Computed values

DFT-PBEsol run on hexagonal RuWCN (P-6m2), at 3 GPa finished: atomic volume = 9.9 Å³ per atom
DFT-PBEsol run on orthorhombic Ti8CN3 (C222), +3% biaxial strain in the (001) plane finished: a = 6.018 Å, b = 9.060 Å, c = 5.715 Å, volumetric mass density = 4.658 g/cm³, ⟨dNN⟩ = 2.073 Å, shortest C nearest-neighbour distance = 2.088 Å
PET-OMat-S (machine-learned potential) run on Hf4S5Te3 (Cm) finished: K0 = 38 GPa
GW (G0W0 from PBE) run on GeC4Si3 (P3m1), at 20 GPa finished: theoretical bandgap energy = 1.97 eV
DFT-r2SCAN run on trigonal EuGeP2 (P3m1) (remark: doubtful) finished: electronic DOS in a window of about ±0.2 eV centered on the Fermi energy = 0.920 states/eV per atom, degree of spin polarisation around EF = 74.94 %
DFT-PBE run on HgGa2Te4 (I-4) finished: volumetric mass density = 5.989 g/cm³, ⟨dNN⟩ = 2.704 Å, a = 6.263 Å, c = 12.02 Å, ⟨dNN⟩ (Hg site, 4-fold coordination) = 2.877 Å; vs experiment: density = 6.42 g/cm³ (tetragonal defect chalcopyrite type, directly measured density), a = 6.025 Å (tetragonal defect chalcopyrite type)
DFT-PBEsol run on tetragonal Fe5B2Si (I4/mcm) finished: electronic DOS in a window of about ±0.4 eV centered on the Fermi energy = 0.913 states/eV per atom, degree of spin polarisation around EF = -40.19 %, largest local magnetic moment (spin contribution) = 1.858 μ_B
PBE0 run on trigonal Cd6Se5Te (P3m1) finished: theoretical minimum direct band gap = 1.551 eV
MACE-MPA-0 (machine-learned potential) run on CdSnO3 (C2/m), -2% biaxial strain in the (010) plane finished: energy relative to the unstrained structure = 7.103 meV atom⁻¹, average in-plane normal stress (+ tensile, − compressive) = -3.948 GPa
DFT-PBE run on rhombohedral CoNi3Si8 (R-3m), +3.38% shear strain between [1-100] and [11-20] (remark: doubtful: the result may have an error that comes from the set-up or the analysis) finished: largest Si–ligand distance in the first coordination shell = 2.705 Å
r²SCAN+D3(BJ) run on monoclinic Sb2GaP2As (Cm) (remark: doubtful: the gap is so narrow that the bands may be crossed or inverted) finished: theoretical minimum direct band gap = 0.498 eV
DFT-PBEsol run on monoclinic Ga6AsSb5 (Cm) finished: atomic volume = 27.5 Å³ per atom